Simulation summary

[optB88-vdW//rev-vdW-DF2] cleavage of H from the cyclic adsorbate cyclo[C(C(C)(CH3))CHCC(CH2)CHCH]*, leaving cyclo[C(C(C)(CH3))CCC(CH2)CHCH]* and H*, on Ru(0001) (remark: the same calculation in rev-vdW-DF2 missed its lab check): activation barrier from the adsorbed reactant = 0.80 eV
[optB88-vdW//rev-vdW-DF2] elementary step Al(CH3)2Cl* + * → Al(CH3)2* + Cl* on Mo(111) (remark: the same calculation in rev-vdW-DF2 missed its lab check): activation barrier from the adsorbed reactant = 0.28 eV, energy of the transition state relative to the gas-phase reactant = -2.86 eV